r²SCAN+rVV10 gives triclinic C₂₆H₃₈Ge₂N₄ [P1̄] a m_h at 5° to [100] of 1.5 mₑ and a hole effective mass at 5° from the b axis of 2.9 mₑ.

r2SCAN gives tetragonal Fe₄CoRhSi₂ [P4̄m2] a net magnetization of 1.32 T and a spin polarization at E_F of 8 %.

r2SCAN predicts that monoclinic Na₂Bi(CO₃)(PO₄) [P2₁/m] has a nearest-neighbour bond length d(C–O) of 1.24 Å, a nearest-neighbour bond length d(P–O) of 1.52 Å, a nearest-neighbour bond length d(Bi–O) of 2.26 Å and a nearest-neighbour bond length d(Na–O) of 2.30 Å.

r2SCAN predicts that tetragonal RhIrPt₂ [P4mm] has a Re ε_r at 633 nm wavelength of -28 and an optical dielectric constant (imaginary part, 633 nm) of 29.